Relaxed structures from a DFT study of the gas-phase protolysis Hf(N(CH3)2)4 + (CH3)2NNH2 → Hf(CH3N(CH3)NH)(N(CH3)2)3 + HN(CH3)2

They can include metastable forms and fragments. Learned potentials proposed many of the starting structures.

A free molecule (8 C, 25 H, 1 Hf and 5 N atoms, singlet), relaxed in ωB97X-D3(BJ):
39
pbc="F F F"
Hf 0.324 0.133 -0.044
C -2.391 1.815 1.118
H -3.269 1.178 1.308
H -2.727 2.867 1.025
H -1.7 1.735 1.967
N -1.708 1.37 -0.094
C -2.579 1.398 -1.266
H -2.037 0.975 -2.122
H -3.48 0.795 -1.08
H -2.885 2.435 -1.507
N -0.462 2.03 -0.309
H -0.562 3.018 -0.504
C 0.022 -1.587 2.579
H 0.86 -2.073 3.118
H -0.789 -1.423 3.319
H -0.348 -2.302 1.827
N 0.432 -0.355 1.943
C 0.926 0.631 2.883
H 0.165 0.906 3.642
H 1.82 0.27 3.432
H 1.215 1.557 2.357
C -1.88 -1.874 -0.889
H -1.916 -2.939 -0.579
H -2.358 -1.287 -0.087
H -2.513 -1.78 -1.796
N -0.521 -1.427 -1.112
C 0.147 -2.224 -2.121
H 1.184 -1.881 -2.26
H 0.185 -3.297 -1.842
H -0.366 -2.164 -3.104
C 3.497 0.028 -0.037
H 4.101 -0.756 -0.538
H 4.128 0.939 0.018
H 3.301 -0.311 0.993
N 2.252 0.272 -0.73
C 2.447 0.734 -2.089
H 1.475 0.927 -2.579
H 3.026 1.679 -2.132
H 2.985 -0.011 -2.71

The products' complex (10 C, 32 H, 1 Hf and 6 N atoms, singlet), relaxed in ωB97X-D3(BJ):
49
pbc="F F F"
Hf 0.055 -0.032 -0.281
C -0.845 -0.038 2.835
H -0.303 0.378 3.712
H -1.567 0.721 2.5
H -1.43 -0.905 3.211
N 0.045 -0.404 1.765
C 0.989 -1.424 2.17
H 0.486 -2.357 2.5
H 1.653 -1.699 1.332
H 1.644 -1.093 3.003
C -1.534 -2.728 0.053
H -1.127 -3.757 0.147
H -1.597 -2.296 1.062
H -2.573 -2.836 -0.33
N -0.719 -1.898 -0.805
C -0.632 -2.452 -2.137
H -1.629 -2.537 -2.624
H -0.195 -3.474 -2.138
H -0.001 -1.818 -2.779
C 0.746 2.979 1.127
H 0.303 2.526 2.026
H -0.056 3.386 0.499
H 1.414 3.802 1.444
N 1.46 1.942 0.379
C 2.651 1.477 1.1
H 2.329 1.033 2.052
H 3.358 2.3 1.31
H 3.151 0.7 0.506
C 2.315 0.593 -2.327
H 3.314 0.978 -2.021
H 2.438 0.187 -3.352
H 1.635 1.459 -2.42
N 1.78 -0.392 -1.417
C 2.539 -1.62 -1.449
H 2.051 -2.389 -0.83
H 2.622 -2.032 -2.476
H 3.578 -1.489 -1.073
C -2.776 2.007 0.444
H -3.492 1.593 1.171
H -1.997 2.553 0.987
H -3.311 2.718 -0.215
N -2.177 0.924 -0.331
C -3.211 0.135 -1.001
H -3.806 0.772 -1.687
H -2.73 -0.669 -1.568
H -3.887 -0.308 -0.254
N -1.164 1.38 -1.228
H 1.756 2.335 -0.509
H -1.552 1.769 -2.08

The reactants' complex (10 C, 32 H, 1 Hf and 6 N atoms, singlet), relaxed in ωB97X-D3(BJ):
49
pbc="F F F"
Hf -0.339 -0.274 0.335
C -1.342 1.126 2.825
H -2.216 0.986 2.166
H -1.53 0.527 3.74
H -1.322 2.194 3.128
N -0.123 0.729 2.149
C 1.035 0.863 3
H 0.922 0.304 3.952
H 1.244 1.919 3.278
H 1.939 0.459 2.512
C -1.921 2.06 -1.026
H -1.514 2.772 -1.777
H -3.023 2.056 -1.155
H -1.715 2.48 -0.026
N -1.348 0.741 -1.152
C -1.634 0.12 -2.424
H -1.191 -0.891 -2.469
H -2.724 0.006 -2.601
H -1.224 0.696 -3.28
C 2.441 -1.725 0.036
H 2.754 -2.612 0.625
H 2.735 -0.829 0.605
H 3.044 -1.721 -0.895
N 1.019 -1.734 -0.228
C 0.613 -2.938 -0.926
H -0.479 -2.953 -1.063
H 0.89 -3.854 -0.365
H 1.086 -3.018 -1.928
C -3.3 -1.493 0.427
H -3.471 -0.694 -0.31
H -3.632 -2.451 -0.028
H -3.971 -1.304 1.292
N -1.911 -1.528 0.815
C -1.645 -2.557 1.798
H -0.58 -2.554 2.087
H -1.874 -3.573 1.414
H -2.239 -2.416 2.725
C 1.868 0.813 -2.395
H 1.446 -0.177 -2.176
H 2.655 0.709 -3.156
H 1.065 1.463 -2.797
N 2.464 1.353 -1.182
C 3.063 2.66 -1.406
H 2.317 3.415 -1.737
H 3.536 3.018 -0.478
H 3.842 2.577 -2.178
N 1.478 1.422 -0.156
H 1.958 1.608 0.718
H 0.855 2.22 -0.315
